Calculated properties

Task: estimate the r2SCAN+rVV10 with HSE06 band edges result for antisite Ba on the In sublattice (Ba(In)) in InBa3Se4Br [#140].
Answer: ZPL energy for electron capture by the 0 charge state 2.10 eV, reorganisation energy λ for electron capture by a centre of charge 0 0.87 eV, average phonon energy for electron capture in charge state 0 14 meV, classical activation energy for non-radiative electron capture by a centre of charge 0 0.44 eV, luminescence band maximum for radiative capture of an electron by the defect with charge 0 1.23 eV and emission FWHM at 300 K for electron capture in charge state 0 0.50 eV

Task: estimate the r2SCAN+rVV10 with HSE06 band edges result for Te on Cd's site in Mg2CdTe3 [Cc].
Answer: zero-phonon energy for hole capture at a centre of charge -1 1.81 eV, relaxation energy for hole capture in charge state -1 0.86 eV, avg. phonon energy (h⁺ capture at q = -1) 12 meV, lower-bound Huang-Rhys factor for capture of a hole by the defect with charge -1 70.0, classical activation energy for non-radiative capture of a hole by the defect with charge -1 0.26 eV and luminescence band maximum for radiative capture of a hole by the defect with charge -1 0.95 eV

Q: What does r2SCAN with HSE06 band edges give for B on C's site in Al4CO4 [Cmc21] (remark: further charges may be stable)?
A: The zero-phonon energy for hole capture at a centre of charge -1 is 2.83 eV, the relaxation energy for hole capture in charge state -1 is 0.94 eV, the avg. phonon energy (h⁺ capture at q = -1) is 76 meV, the lower-bound Huang-Rhys factor for capture of a hole by the defect with charge -1 is 12.4, the classical activation energy for non-radiative capture of a hole by the defect with charge -1 is 0.95 eV and the luminescence band maximum for radiative capture of a hole by the defect with charge -1 is 1.89 eV.

Task: estimate the r2SCAN+rVV10 with HSE06 band edges result for antisite I on the N sublattice (I(N)) in ThNI [#129].
Answer: zero-phonon energy for hole capture at a centre of charge +1 2.96 eV, relaxation energy for hole capture in charge state +1 0.41 eV, avg. phonon energy (h⁺ capture at q = +1) 37 meV, classical activation energy for non-radiative capture of a hole by the defect with charge +1 4.01 eV, luminescence band maximum for radiative capture of a hole by the defect with charge +1 2.55 eV and full width at half maximum of the emission band at 300 K for hole capture at charge +1 0.37 eV

Q: What does DD-RSH-CAM give for Zr incorporated on the Si sublattice (Zr(Si)) in hafnon (HfSiO4)?
A: The zero-phonon energy for hole capture at a centre of charge -1 is 7.70 eV, the relaxation energy for hole capture in charge state -1 is 1.14 eV, the avg. phonon energy (h⁺ capture at q = -1) is 79 meV, the lower-bound Huang-Rhys factor for capture of a hole by the defect with charge -1 is 14.5, the classical activation energy for non-radiative capture of a hole by the defect with charge -1 is 9.47 eV and the luminescence band maximum for radiative capture of a hole by the defect with charge -1 is 6.56 eV.

Q: What does r2SCAN+rVV10 with HSE06 band edges give for I on Se's site in BiAl2Se4 [P4/nnc]?
A: The zero-phonon energy for hole capture at a centre of charge 0 is 2.25 eV, the relaxation energy for hole capture in charge state 0 is 0.71 eV, the avg. phonon energy (h⁺ capture at q = 0) is 19 meV, the lower-bound Huang-Rhys factor for capture of a hole by the defect with charge 0 is 37.7, the classical activation energy for non-radiative capture of a hole by the defect with charge 0 is 0.83 eV and the luminescence band maximum for radiative capture of a hole by the defect with charge 0 is 1.54 eV.

Task: estimate the r2SCAN+rVV10 with HSE06 band edges result for O on Sb's site in Al4Sb3As [P-43m] (remark: further charges may be stable).
Answer: zero-phonon energy for hole capture at a centre of charge 0 0.71 eV, relaxation energy for hole capture in charge state 0 0.51 eV, avg. phonon energy (h⁺ capture at q = 0) 25 meV, lower-bound Huang-Rhys factor for capture of a hole by the defect with charge 0 20.1 and classical activation energy for non-radiative capture of a hole by the defect with charge 0 0.02 eV

Task: estimate the HSE result for Ni incorporated on the Ga sublattice (Ni(Ga)) in β-Ga2O3 (crystallographic site 4i, (x, y, z) = (0.34, 0, 0.19)).
Answer: ZPL energy for electron capture by the 0 charge state 2.49 eV, reorganisation energy λ for electron capture by a centre of charge 0 1.10 eV, average phonon energy for electron capture in charge state 0 77 meV, lower bound on the Huang–Rhys factor S for electron capture in charge state 0 14.3, classical activation energy for non-radiative electron capture by a centre of charge 0 0.44 eV and luminescence band maximum for radiative capture of an electron by the defect with charge 0 1.39 eV

Q: What does r2SCAN with HSE06 band edges give for C incorporated on the N sublattice (C(N)) in luzonite-type Ga3InN4?
A: The zero-phonon energy for hole capture at a centre of charge -1 is 1.25 eV, the relaxation energy for hole capture in charge state -1 is 0.32 eV, the avg. phonon energy (h⁺ capture at q = -1) is 52 meV, the lower-bound Huang-Rhys factor for capture of a hole by the defect with charge -1 is 6.1, the classical activation energy for non-radiative capture of a hole by the defect with charge -1 is 0.67 eV and the luminescence band maximum for radiative capture of a hole by the defect with charge -1 is 0.93 eV.

Task: estimate the r2SCAN with HSE06 band edges result for F incorporated on the Te sublattice (F(Te)) in orthorhombic FeTe2 (remark: further charges may be stable).
Answer: zero-phonon energy for hole capture at a centre of charge -2 0.57 eV, relaxation energy for hole capture in charge state -2 0.20 eV, avg. phonon energy (h⁺ capture at q = -2) 23 meV, lower-bound Huang-Rhys factor for capture of a hole by the defect with charge -2 8.4, classical activation energy for non-radiative capture of a hole by the defect with charge -2 0.18 eV and luminescence band maximum for radiative capture of a hole by the defect with charge -2 0.37 eV

Q: What does r2SCAN with HSE06 band edges give for a Zn vacancy (V(Zn)) in Zn2MgSe3 [#9] (4a position with (x, y, z) = (0.0, 0.25, 0.5))?
A: The ZPL energy for electron capture by the -1 charge state is 1.40 eV, the reorganisation energy λ for electron capture by a centre of charge -1 is 0.43 eV, the average phonon energy for electron capture in charge state -1 is 22 meV, the lower bound on the Huang–Rhys factor S for electron capture in charge state -1 is 19.9, the classical activation energy for non-radiative electron capture by a centre of charge -1 is 0.54 eV and the luminescence band maximum for radiative capture of an electron by the defect with charge -1 is 0.97 eV.

Q: What does r2SCAN+rVV10 with HSE06 band edges give for a Se vacancy (V(Se)) in ZnCdSe2 [#31] (2a position with (x, y, z) = (0, 0.1, 0.61))?
A: The zero-phonon energy for hole capture at a centre of charge +1 is 0.98 eV, the relaxation energy for hole capture in charge state +1 is 1.14 eV, the avg. phonon energy (h⁺ capture at q = +1) is 8 meV, the lower-bound Huang-Rhys factor for capture of a hole by the defect with charge +1 is 144.0 and the classical activation energy for non-radiative capture of a hole by the defect with charge +1 is 0.01 eV.

Task: estimate the r2SCAN with HSE06 band edges result for Zn on Ga's site in defect chalcopyrite ZnGa2Se4 [I-4] (site 2b at 0 0 0.5) (remark: further charges may be stable).
Answer: ZPL energy for electron capture by the 0 charge state 2.03 eV, reorganisation energy λ for electron capture by a centre of charge 0 0.37 eV, average phonon energy for electron capture in charge state 0 18 meV, lower bound on the Huang–Rhys factor S for electron capture in charge state 0 20.0, classical activation energy for non-radiative electron capture by a centre of charge 0 1.88 eV and luminescence band maximum for radiative capture of an electron by the defect with charge 0 1.66 eV

Q: What does r2SCAN with HSE06 band edges give for Pd vacancy in PdSO4 [C2/c] (remark: further charges may be stable)?
A: The ZPL energy for electron capture by the -1 charge state is 1.02 eV, the reorganisation energy λ for electron capture by a centre of charge -1 is 0.67 eV, the average phonon energy for electron capture in charge state -1 is 56 meV and the classical activation energy for non-radiative electron capture by a centre of charge -1 is 0.05 eV.

Q: What does r2SCAN with HSE06 band edges give for F incorporated on the S sublattice (F(S)) in InMg2CuS4 [#121]?
A: The zero-phonon energy for hole capture at a centre of charge 0 is 1.48 eV, the relaxation energy for hole capture in charge state 0 is 0.61 eV, the avg. phonon energy (h⁺ capture at q = 0) is 22 meV, the lower-bound Huang-Rhys factor for capture of a hole by the defect with charge 0 is 28.5, the classical activation energy for non-radiative capture of a hole by the defect with charge 0 is 0.30 eV and the luminescence band maximum for radiative capture of a hole by the defect with charge 0 is 0.86 eV.

Task: estimate the r2SCAN with HSE06 band edges result for a Si self-interstitial (Si(i)) in Ba2Si5N8 [#31] (remark: further charges may be stable).
Answer: ZPL energy for electron capture by the +4 charge state 2.28 eV, reorganisation energy λ for electron capture by a centre of charge +4 0.83 eV, average phonon energy for electron capture in charge state +4 65 meV, lower bound on the Huang–Rhys factor S for electron capture in charge state +4 12.8, classical activation energy for non-radiative electron capture by a centre of charge +4 0.63 eV and luminescence band maximum for radiative capture of an electron by the defect with charge +4 1.45 eV